At the r²SCAN+rVV10 level, the reaction Zn-O + H2O → Zn-OH + H-O of one molecule with one Zn-O bond in vitreous ZnSnO3 (at a 1.99 Å Zn–O bond taken as representative, attacked Zn coordinated to 4 O, leaving O to 4 Zn at angles of 90°, 109° and 113° to the bond, FS) (remark: a learned potential made the glass; other bonds change too; the search may have missed a lower form) shows an atoms-in-molecules (AIM) charge on the Zn undergoing attack of 1.30 e, a partial charge (Bader) on the leaving O of -1.26 e, a partial charge (Bader) on the molecule's O of -1.30 e and an atoms-in-molecules (AIM) net charge of the transferred hydrogen of 0.62 e.